Simulation summary

RPBE on r2SCAN geometries gives a single interstitial Mo atom in a-TaC (largest-void insertion with ionic relaxation, mean of the per-site values) (remark: the same calculation in r2SCAN missed its lab check; a learned potential made the glass; a lower path may be missing; an estimate, as the glass settled further at some sites; the glass settled further at some sites; single hops understate the barrier to diffusion) a solution energy at the easiest hop's saddle (against bulk Mo) of 1.54 eV.